DFT results

PBEsol+DMFT predicts that Zr2PdZn3In2 in P-4m2 has a calculated energy gap of 0.00 eV.
DFT-HSE06 gives HgZn4Te5 in I-4m2 a calculated energy gap of 1.53 eV.
HLE16 predicts that Na4Ca4AsP3 in P-43m has a calculated energy gap of 2.85 eV.
TASK gives Ba2Te2SeS in P1 a calculated energy gap of 1.18 eV.
DFT-PBEsol predicts that MgCdSSe in P3m1 has a calculated energy gap of 1.37 eV.
DFT-HSE06 gives Ga4N3As in P3m1 (uniaxial strain ∥ [1-100]: +3%, transverse dimensions constant) a calculated energy gap of 0.00 eV.
DFT-HSE06 predicts that La2O2Te in I4/mmm has a calculated energy gap of 2.79 eV.
HSE03 gives Hf2Zr2CN3 in P-3m1 a calculated energy gap of 0.00 eV.
HSE12s gives CoAu3 in P4/mmm (remark: not the ground state) a calculated energy gap of 0.00 eV.
DD-RSH-CAM+SOC gives ZrO2 in P42/nmc (+3% shear strain between [100] and [001]) a calculated energy gap of 6.81 eV. When unstrained ZrO2 (tetragonal, P42/nmc) is measured, the band gap is 5.8 eV.
DFT (LDA) predicts that MgHfRuAu in F-43m (fixed MgHfRuRh cell) has a calculated energy gap of 0.00 eV.
DFT-HSE06 predicts that Zr4FeCo in I422 has a calculated energy gap of 0.00 eV.
DFT (LDA) gives SrPdF6 in Fm-3m a calculated energy gap of 2.14 eV.
DFT-HSE06 predicts that Ta2TiSi2C5 in P3m1 ((11-20) biaxial strain, ε∥ = -4.5%, ε⊥ = 0) has a calculated energy gap of 0.00 eV.
optB86b-vdW gives Rb2TeBr4I2 in C2/m (fixed K2TeBr4I2 cell) a calculated energy gap of 1.60 eV.
DSH predicts that CdSb2PbO6 in R3 has a calculated energy gap of 3.20 eV.
DFT-PBEsol gives MoPt3 in Pm-3m (fixed CrPt3 cell) a calculated energy gap of 0.00 eV.
DFT-HSE06 predicts that VRh2Ir in Ama2 has a calculated energy gap of 0.00 eV.
HISS+SOC gives Ca3PBrI2 in Pm a calculated energy gap of 3.26 eV.
B1WC predicts that Al2Ga3Sb2As3 in Cm has a calculated energy gap of 1.37 eV.
LAK gives MoNi2Si2 in P4/mbm a calculated energy gap of 0.00 eV.
HSEsol predicts that TiRh2Li in P4/mmm (fixed TiRh2Zn cell) has a calculated energy gap of 0.00 eV.
MN15-L predicts that Td-WSe2 in Pmn21 has a calculated energy gap of 0.00 eV. When WSe2 (2H) is measured, the band gap is 1.2 eV (indirect, bulk, approximate).
DFT-HSE06 gives Co2Si in P6_3/mmc a calculated energy gap of 0.00 eV. When Co2Si (Pnma) is measured, the band gap is 0 eV (metallic, no gap).